Computed values

[PET-OMat-S (machine-learned potential)] GaAl7N8 [#65], +2% biaxial strain in (001), no Poisson relaxation: E_strained − E_unstrained = 13.81 meV/atom, mean in-plane normal stress in the tension-positive convention = 12.26 GPa
[PET-OMat-S (machine-learned potential)] Zn6TiO8 [#225], uniaxial [111] strain of -1.5%: E_strained − E_unstrained = 1.338 meV/atom, uniaxial stress (tension positive) = -2.591 GPa
[DFT-PBEsol] InAl2NAs2 [#44], -2.25% biaxial strain in (100), no Poisson relaxation: E_strained − E_unstrained = 13.68 meV/atom, mean in-plane normal stress in the tension-positive convention = -5.212 GPa
[rev-vdW-DF2] In2Al2PAs3 [P-4m2], +1% biaxial strain in the (110) plane: E_strained − E_unstrained = 1.404 meV/atom, mean in-plane normal stress in the tension-positive convention = 0.865 GPa
[DFT-PBEsol] MgZnO2 [#31], -0.8% (001) biaxial strain: E_strained − E_unstrained = 0.766 meV/atom, mean in-plane normal stress in the tension-positive convention = -1.022 GPa
[AM05] NaLiSrSiO4 [#82], -3% biaxial strain in (001), no Poisson relaxation: E_strained − E_unstrained = 15.66 meV/atom, mean in-plane normal stress in the tension-positive convention = -7.608 GPa
[DFT-r2SCAN] Ba4RhAsBrCl [#10], uniaxial [010] strain of +2%: E_strained − E_unstrained = 1.781 meV/atom, uniaxial stress (tension positive) = 0.796 GPa
[optB88-vdW] rutile magnesium fluoride [#136], under +3% shear between [001] and [110]: E_strained − E_unstrained = 1.663 meV/atom, tangential stress = 1.544 GPa
[DFT-PBEsol] ScInAl2N4 [#12], +2% biaxial strain in (001), no Poisson relaxation: E_strained − E_unstrained = 12.45 meV/atom, mean in-plane normal stress in the tension-positive convention = 9.772 GPa
[DFT-HSE06] CdHg5Te6 [#156], uniaxial [0001] strain of -1.6%: E_strained − E_unstrained = 1.483 meV/atom, uniaxial stress (tension positive) = -0.864 GPa
[SevenNet-l3i5 (machine-learned potential)] CoBiS [#31], +0.75% (010) biaxial strain: E_strained − E_unstrained = 0.750 meV/atom, mean in-plane normal stress in the tension-positive convention = 0.865 GPa
[DFT-r2SCAN] rock-salt magnesium oxide, uniaxial [110] strain of +0.8%: E_strained − E_unstrained = 0.600 meV/atom, uniaxial stress (tension positive) = 2.571 GPa
[DFT-PBEsol] LiVCoAl [#216], +2.4% biaxial strain in (001), no Poisson relaxation: E_strained − E_unstrained = 13.97 meV/atom, mean in-plane normal stress in the tension-positive convention = 7.600 GPa
[DFT-PBEsol] HgZn4S5 [#82], +1.6% (001) biaxial strain: E_strained − E_unstrained = 2.561 meV/atom, mean in-plane normal stress in the tension-positive convention = 1.250 GPa
[PET-OMat-S (machine-learned potential)] chalcostibite copper antimony disulfide, uniaxial [001] strain of +0.5%: E_strained − E_unstrained = 0.071 meV/atom, uniaxial stress (tension positive) = 0.227 GPa
[rVV10] Cu2Bi2O2SSe [#99], uniaxially strained by +2.4% along [001], zero transverse strain: E_strained − E_unstrained = 2.801 meV/atom, uniaxial stress (tension positive) = 2.092 GPa